Simulation summary

MS1 gives a nanosheet of Bi2In2Sb2Te9 (Cm, no. 8) (2-layer) (remark: doubtful) a CBM depth below vacuum of 4.85 eV.
SOGGA predicts that a (010) slab of In2Al3P3As2 (Cm, no. 8) (film 8.1 angstroms in thickness) has a CBM depth below vacuum of 4.13 eV.
r²SCAN gives a (100) slab of mercury sulfide (HgS) (Pmmn, no. 59) (film 4.2 angstroms in thickness) a CBM depth below vacuum of 4.15 eV.
rVV10 gives a nanosheet of IrPS3Se (C2/m, no. 12) (1-layer) a CBM depth below vacuum of 4.43 eV.
DFT-LDA gives a (110) slab of chalcopyrite CuBSe2 (film 7.4 angstroms in thickness) a CBM depth below vacuum of 4.11 eV.
GGA-PBEsol predicts that the (010) surface of KCNS (Pbcm) (16.4 Å film) has a CBM depth below vacuum of 1.93 eV.
r²SCAN predicts that a (010) slab of silver cobalt fluoride (AgCoF4) (Cmmm, no. 65) (film 7.2 angstroms in thickness) (remark: not the ground state) has a CBM depth below vacuum of 6.97 eV.
r²SCAN+SOC predicts that a (110) slab of SrGeF6 (Fm-3m, no. 225) (film 8.9 angstroms in thickness) has a CBM depth below vacuum of 2.56 eV.
HISS gives a nanosheet of cobalt chloride (CoCl3) (P-31m, no. 162) (1-layer) a CBM depth below vacuum of 4.76 eV.
r²SCAN predicts that the (11-20) surface of BaCa2Br6 (P-31m) (14.7 Å film) has a CBM depth below vacuum of 2.16 eV.
HSE gives the (010) surface of Ba2GeBi2 (C2/m) (6.9 Å film) a CBM depth below vacuum of 2.74 eV.
mTASK predicts that a sheet of Ca2In2S5 (P-3m1) (2 layers) has a CBM depth below vacuum of 3.69 eV.
HSE predicts that a (100) slab of HgZn2S2Te (Imm2, no. 44) (film 6.0 angstroms in thickness) has a CBM depth below vacuum of 3.58 eV.
N12 gives a (010) slab of CdGePAs (Cc, no. 9) (film 16.5 angstroms in thickness) a CBM depth below vacuum of 4.05 eV.
optPBE-vdW gives neutral sulfur on the selenium site (S_Se) in a sheet of Pt2S3Se (periodic cell with 36 atoms) (remark: doubtful) a CBM depth below vacuum of 4.67 eV.
r²SCAN gives a (11-20) slab of rubidium lead thallium bromide (RbPbTlBr6) (P312, no. 149) (film 3.8 angstroms in thickness) a CBM depth below vacuum of 4.51 eV.
HISS predicts that the (100) surface of Li5CuO4 (P-1) (6.6 Å film) has a CBM depth below vacuum of 2.30 eV.
PBEsol+D3(BJ)+SOC predicts that a nanosheet of Sr2SeBr2 (R-3m, no. 166) (1-layer) has a CBM depth below vacuum of 3.29 eV.
PBEsol+D3(BJ) gives a (100) slab of InGa2As2Sb (Imm2, no. 44) (film 8.4 angstroms in thickness) a CBM depth below vacuum of 3.87 eV.
HISS predicts that substitutional phosphorus on the sulfur site (P_S) (site 2 of 6) in a sheet of W4MoS6Te4 (on 1 of 18 sublattice sites) (remark: doubtful) has a CBM depth below vacuum of 4.69 eV.
GGA-PBEsol gives a (100) slab of Hg3SeTe2 (I-4m2, no. 119) (film 9.1 angstroms in thickness) a CBM depth below vacuum of 4.49 eV.
EV93 predicts that a (100) slab of In4AlAs2Sb3 (Imm2, no. 44) (film 4.4 angstroms in thickness) has a CBM depth below vacuum of 3.29 eV.
r²SCAN+SOC gives a (11-20) slab of La-Pt-Bi compound LaPtBi (P6_3mc, no. 186) (film 4.7 angstroms in thickness) a CBM depth below vacuum of 3.56 eV.
GGA-PBEsol predicts that a nanosheet of hafnium zirconium titanium selenide (Hf3ZrTiSe10) (remark: doubtful: it relaxed to a cell whose proportions differ from the given one's by over 8%) has a CBM depth below vacuum of 5.25 eV.